DFT results

At the r2SCAN+rVV10 level, the etch step (*N)2SiF2 + HF(g) + HF(g) → (*N)SiF3 + *NH + HF(g) (HF breaking the Si-N back bond, with a second HF as the proton's relay; once the site has reacted with 1 HF) on β-Si3N4(10-10) with 4.5 NH2 and 4.5 NH per nm² (1.32 nm² cell) shows a new Si-F bond length in the product of 1.65 Å and a new N-H bond length in the product of 1.01 Å.